Calculated properties

triclinic Fe2As2N3Br3 [P1, #1], with the lattice vectors of Fe2P2N3Br3 | DFT-HSE06 | calculated minimum direct energy gap: 1.938 eV | direction-averaged hole mass m_h (harmonic mean): 0.879 mₑ | maximum site-projected spin moment: 3.819 μ_B